Computed values

Calculations on CuPt-ordered InGaP2 (R3m) (bands: hse06, direction: slowest, kelvin: 300, field: 20, length: 50) with ensemble Monte Carlo (on r2SCAN's valleys corrected by HSE06) yield a peak electron drift velocity along the slowest direction of 1.54 10⁷ cm/s, an E-field for electrons to attain 90% of v<sub>max</sub> in the slowest direction of 12 kV/cm, a relative decrease in electron velocity from its peak to its value at twice the peak-velocity field (slowest direction) of 20 %, an electron v<sub>drift</sub> at F = 20 kV cm⁻¹ along the slowest crystal direction of 1.53 10⁷ cm/s, an average energy per electron under a 20 kV/cm field along the slowest transport direction of 0.143 eV and a slowest-direction average velocity of electrons over the first 50 nm travelled at F = 20 kV/cm of 1.35 10⁷ cm/s.
Calculations on GaHg<sub>2</sub>AgS<sub>4</sub> (No. 31) (bands: hse06, direction: slowest, kelvin: 300, field: 100, length: 50) with ensemble Monte Carlo (on r2SCAN's valleys corrected by HSE06) yield a peak electron drift velocity along the slowest direction of 1.84 10⁷ cm/s, an E-field for electrons to attain 90% of v<sub>max</sub> in the slowest direction of 30 kV/cm, a field at the electrons' peak velocity, in the slowest direction of 39 kV/cm, a relative decrease in electron velocity from its peak to its value at twice the peak-velocity field (slowest direction) of 32 %, an electron v<sub>drift</sub> at F = 100 kV cm⁻¹ along the slowest crystal direction of 1.05 10⁷ cm/s and an average energy per electron under a 100 kV/cm field along the slowest transport direction of 1.135 eV.